## amorphous HfO2 with 6.7×10¹⁴ OH/cm², reaction O-H* + InMe3 → O-InMe2* + CH4 (InMe3 = trimethylindium) at a full inhibitor layer of aniline (bound by aniline + OH* → C6H6N* + H2O; 4.2 per nm²), less one molecule per cell,, 10 Pa gas pressure, 1.19 nm² cell
transition-state theory on HSE06-D3(BJ)//r2SCAN+rVV10 results
remark: not checked against measurements; one patch of a glass that a learned potential made; with estimated vibrations
Arrhenius activation energy of the surface reaction starting from the adsorbed state at 250 °C: 0.38 eV
log10 of the rate constant from the adsorbed state in s⁻¹ at 250 °C: 6.0
log10 of the backward rate constant (s⁻¹) at 250 °C: -6.2
E_a,des of the gaseous product at 250 °C (Arrhenius): 0.09 eV
log10[k_des(product) (s⁻¹)] at 250 °C: 12.0
log10 of the reactive uptake coefficient at 250 °C: -3.4

## methylated amorphous SiO2 with 2.8 Si-CH3/nm² and 1.4 OH/nm² (model of SiOCH), reaction O-H* + Ir(MeCp)(chd) → O-Ir(chd)* + MeCpH (Ir(MeCp)(chd) = (1,3-cyclohexadiene)(methylcyclopentadienyl)iridium) at a full inhibitor layer of (dimethylamino)trimethylsilane (bound by SiMe3(NMe2) + H* → SiC3H9* + C2H7N; 0.7 per nm²), 10 Pa gas pressure, 1.45 nm² cell
transition-state theory on r2SCAN+rVV10 results
remark: not checked against measurements; one patch of a glass that a learned potential made; the slab may have a lower form; with estimated vibrations
Arrhenius activation energy of the surface reaction starting from the adsorbed state at 250 °C: 1.74 eV
log10 of the first-order pre-exponential factor for reaction of the adsorbed species in s⁻¹ at 250 °C: 13.2
log10 of the rate constant from the adsorbed state in s⁻¹ at 250 °C: -3.5
log10 of the backward rate constant (s⁻¹) at 250 °C: 7.9
E_a,des of the gaseous product at 250 °C (Arrhenius): 1.13 eV
log10 A (s⁻¹) for desorption of the gaseous product at 250 °C: 18.3

## bare TiN(100), reaction Ru(cymene)(chd) → Ru(chd)* + cymene* (Ru(cymene)(chd) = (1,3-cyclohexadiene)(p-cymene)ruthenium) at a full inhibitor layer of aniline (bound by aniline → C6H6N* + ½ H2; 4.5 per nm²), 1.78 nm² cell, gas at 10 Pa
transition-state theory on r2SCAN+rVV10 results
remark: not checked against measurements; a surface atom is drawn up, over an unknown barrier; from a constrained structure, not a true saddle; its electronic state is in doubt; with estimated vibrations
Arrhenius activation energy of the surface reaction starting from the adsorbed state at 250 °C: 5.62 eV
log10 of the first-order pre-exponential factor for reaction of the adsorbed species in s⁻¹ at 250 °C: 12.6
log10 of the rate constant from the adsorbed state in s⁻¹ at 250 °C: -41.5
log10 of the reactive uptake coefficient at 250 °C: -55.5